Calculated properties

RPBE at r²SCAN's lattice run on bixbyite Y2O3, Hf–Si complex (Hf_Y–Si_Y), charge -1, C1 symmetry, local vibrational mode: the 2nd highest of 2 found about its light atoms, mainly a stretch of O-Si (remark: its lab check passed, but had no case like this) finished: harmonic wavenumber = 681 cm-1
r²SCAN+rVV10 run on OH/NH-terminated β-Si3N4(0001) (6.0 OH nm⁻², 6.0 NH nm⁻²), band of the Si-O stretch of OH bonded to Si (one mode per cell) at the reacting site after the step O-H* + SiMe3(NMe2) → O-SiMe3* + HNMe2, lateral cell size 1.5 nm² (remark: such values missed their lab check in r2SCAN+rVV10; the product may have lower forms) finished: harmonic wavenumber = 918 cm-1, harmonic wavenumber with D in place of H = 915 cm-1
DFT-PBEsol run on amorphous SiO2 with 4.1 OH per nm², band of the bend of OH bonded to Si (the highest in wavenumber of 3 such; one mode per cell) at the reacting site before the step O-H* + (O)2Hf(C5H5)(NMe2)* → (O)3Hf(C5H5)* + HNMe2 (earlier: HfCp(NMe2)3 binds at O-H and loses NMe2 as HNMe2, then the grafted group loses NMe2 as HNMe2 to another O-H), 1.5 nm² cell (remark: such values missed their lab check in r2SCAN+rVV10; one small patch, and a learned potential made the glass) finished: harmonic wavenumber = 1171 cm-1
r²SCAN+rVV10 run on surface-hydroxylated α-Al2O3(0001) with bridge-bonded OH at an areal density of 15.3 nm⁻², band of the C-H stretch of CH bonded to two C and Ru (the higher in wavenumber of 2 such; one mode per cell) at the reacting site after the step Ru(chd)(CO)3 → Ru(chd)(CO)2* + CO (chd = 1,3-cyclohexadiene), lateral cell size 1.4 nm² (remark: such values missed their lab check in r2SCAN+rVV10; the product may have lower forms) finished: harmonic wavenumber = 3160 cm-1, anharmonic wavenumber (Morse estimate) = 3030 cm-1, harmonic wavenumber with D in place of H = 2340 cm-1
DFT-r2SCAN run on cubic BAs in F-43m, cubic, H at an interstitial site (H_i), charge 0, C3v symmetry, local vibrational mode: the 2nd highest of 4, 2-fold degenerate (remark: may lie within the host's longitudinal optical band) finished: harmonic wavenumber = 749 cm-1, harmonic wavenumber (64-site cell, one k-point) = 738 cm-1
rev-vdW-DF2 run on pristine Ir(111), band of the bend of CH bonded to two C, Ir and Ru (the 3rd highest in wavenumber of 3 such; 2 modes per cell) at the reacting site after the step Ru(EtCp)2 → C14H17Ru* + H* (Ru(EtCp)2 dissociates at a C-H bond of an ethyl's CH3), lateral cell size 1.0 nm² (remark: such values missed their lab check in r2SCAN+rVV10; the product may have lower forms) finished: harmonic wavenumber (intensity-weighted mean) = 492 cm-1
PBEsol at r²SCAN's lattice run on wurtzite GaN in P63mc, Li on Ga's site next to P on N's site, charge -2, C3v symmetry, local vibrational mode: the 2nd highest of 7, mostly of atoms other than the defect's Li, 2-fold degenerate (remark: may lie within the host's longitudinal optical band) finished: harmonic wavenumber = 737 cm-1
DFT-r2SCAN run on wurtzite ZnO in P63mc, N on O's site next to Si on Zn's site, charge +1, Cs symmetry, local vibrational mode: the 7th highest of 10, in a phonon gap (remark: its lab check passed, but had no case like this) finished: harmonic wavenumber = 369 cm-1, harmonic wavenumber (³⁰Si in place of ²⁸Si at the defect's Si) = 369 cm-1, harmonic wavenumber (¹⁵N in place of ¹⁴N at the defect's N) = 368 cm-1
rev-vdW-DF2 run on amorphous InGaZnO4 surface model (OH coverage = 6.9 nm⁻²), band of the torsion of CH3 bonded to C (2 modes per cell) at the reacting site before the step O-SiH2(NHtBu)* + H2O → O-SiH2(OH)* + tBuNH2 (earlier: SiH2(NHtBu)2 binds at O-H and loses NHtBu as tBuNH2), lateral cell size 1.2 nm² (remark: such values missed their lab check in r2SCAN+rVV10; one small patch, and a learned potential made the glass) finished: harmonic wavenumber (intensity-weighted mean) = 284 cm-1
r²SCAN+rVV10 run on Si(100)-(2×1) with the dangling bond of each dimer atom saturated by H, gain peak (mostly the umbrella of CH3 bonded to C) in the infrared difference spectrum (after less before, reacting groups only, field normal to the surface, 20 cm-1 line width) of the step Si-H* + Hf(NEt2)4 → Si-Hf(NEt2)3* + HNEt2, lateral cell size 1.2 nm² (remark: the product may have lower forms) finished: harmonic wavenumber = 1379 cm-1
RPBE at r²SCAN's lattice run on HfO2 in Pca21, Si on Hf's site next to interstitial O, charge -2, at a 3-fold site of O, C1 symmetry, local vibrational mode: the 2nd highest of 3 found about its light atoms, mostly of atoms other than the defect's Si and O (remark: its lab check passed, but had no case like this; may lie within the host's longitudinal optical band) finished: harmonic wavenumber = 819 cm-1
r²SCAN+rVV10 run on bare Ru(0001), band of the symmetric C-H stretch of CH2 bonded to C and three Ru (one mode per cell) at the reacting site before the step ZnEt* → Zn* + Et* (earlier: ZnEt2 dissociates at its bond to Et), 1.0 nm² cell (remark: such values missed their lab check in r2SCAN+rVV10) finished: harmonic wavenumber = 2373 cm-1, harmonic wavenumber with D in place of H = 1723 cm-1
rev-vdW-DF2 run on AlN(10-10) surface with each top-layer Al capped by one OH and each top-layer N by one H, band of the antisymmetric N-C stretch of CH3 bonded to N (3 modes per cell) at the reacting site after the step O-H* + Hf(NMe2)4 → O-Hf(NMe2)3* + HNMe2, lateral cell size 0.9 nm² (remark: the product may have lower forms) finished: harmonic wavenumber (intensity-weighted mean) = 1145 cm-1
HSE06 at r²SCAN's lattice run on 4H-SiC in P63mc, hexagonal, B–Sc complex (B_Si–Sc_Si), 4H polytype, charge -1, Cs symmetry, local vibrational mode: the 2nd highest of 4, mostly of atoms other than the defect's B, in a phonon gap (remark: its lab check passed, but had no case like this) finished: harmonic wavenumber = 707 cm-1
PBEsol at r²SCAN's lattice run on ordered Hf0.5Zr0.5O2 in Pc, monoclinic, Al–C complex (Al_Hf–C_O), polar orthorhombic phase, Hf and Zr in alternate (001) planes, charge +3, at a 3-fold site of O, C1 symmetry, local vibrational mode: the 3rd highest of 3 (remark: its lab check passed, but had no case like this; may lie within the host's longitudinal optical band) finished: harmonic wavenumber = 787 cm-1
HSE06 at r²SCAN's lattice run on rhombohedral LaAlO3 in R-3c, rhombohedral, Ca–H complex (Ca_La–H_i), charge 0, C1 symmetry, local vibrational mode: the 3rd highest of 3, a bend or wag of H across its bond to O finished: harmonic wavenumber = 1039 cm-1
rev-vdW-DF2 run on Si0.5Ge0.5(100) with each dimer bearing OH at its Si end and H at its Ge end, on alternating sides from dimer to dimer along the row, band of the Si-O stretch of OH bonded to Si (mixed with the bend of OH bonded to Si; motion of the slab's own bonds; the higher in wavenumber of 2 such; 3 modes per cell) at the reacting site before the step O-H* + HfCl4 → O-HfCl3* + HCl, lateral cell size 1.2 nm² (remark: one random arrangement of the alloy) finished: harmonic wavenumber (intensity-weighted mean) = 856 cm-1
HSE06 at r²SCAN's lattice run on HfSiO4 in I41/amd, P on Si's site next to a vacancy of Si, charge 0, C1 symmetry, local vibrational mode: the 2nd highest of 2 (remark: its lab check passed, but had no case like this; may lie within the host's longitudinal optical band) finished: harmonic wavenumber = 1152 cm-1
RPBE at r²SCAN's lattice run on zinc-blende InP in F-43m, Be on In's site next to S on P's site, charge 0, C3v symmetry, local vibrational mode: the 3rd highest of 6, mostly of atoms other than the defect's Be, 2-fold degenerate, in a phonon gap (remark: its lab check passed, but had no case like this) finished: harmonic wavenumber (64-site cell, one k-point) = 251 cm-1
r²SCAN+rVV10 run on pristine Mo(110), band of the bend of SiH bonded to three Mo (the lower in wavenumber of 2 such; one mode per cell) at the reacting site before the step Cl* + SiH3* → SiH3Cl (earlier: SiH3Cl dissociates at its bond to Cl), lateral cell size 1.1 nm² (remark: such values missed their lab check in r2SCAN+rVV10) finished: harmonic wavenumber = 492 cm-1
DFT-r2SCAN run on zinc blende GaAs, N–Se complex (N_As–Se_As), charge +1, Cs symmetry, local vibrational mode: the 2nd highest of 3 finished: harmonic wavenumber = 446 cm-1, harmonic wavenumber (64-site cell, one k-point) = 451 cm-1, harmonic wavenumber (¹⁵N in place of ¹⁴N at the defect's N) = 432 cm-1
HSE06 at r²SCAN's lattice run on m-ZrO2, C–Ti complex (C_O–Ti_Zr), charge +4, at a 3-fold site of O, C1 symmetry, local vibrational mode: the 2nd highest of 2, mainly a stretch of O-C (remark: its lab check passed, but had no case like this; the structure may be metastable in r2SCAN) finished: harmonic wavenumber = 1356 cm-1
DFT-PBEsol run on hydroxylated (0001) face of La2O3 in the hexagonal phase with an areal density of 10.0 OH per nm², band of the O-H stretch of weakly hydrogen-bonded OH bonded to Hf and two La (one mode per cell) at the reacting site before the step O-H* + O-HfCl3* → (O)2HfCl2* + HCl (earlier: HfCl4 binds at O-H and loses Cl as HCl), lateral cell size 1.2 nm² (remark: such values missed their lab check in r2SCAN+rVV10; one of several forms of this termination) finished: harmonic wavenumber = 3541 cm-1
r²SCAN+rVV10 run on Si0.25Ge0.75(001)(2×1) with chemisorbed H on all spectator sites, band of the antisymmetric Si-B stretch of BH2 bonded to two Si (mixed with the motion of the slab's own bonds; one mode per cell) at the reacting site after the step B2H6(g) → BH3* + BH3(g) (at the two atoms of one dimer (bare Si and bare Si)), lateral cell size 2.5 nm² (remark: the product may have lower forms) finished: harmonic wavenumber = 407 cm-1, harmonic wavenumber with D in place of H = 404 cm-1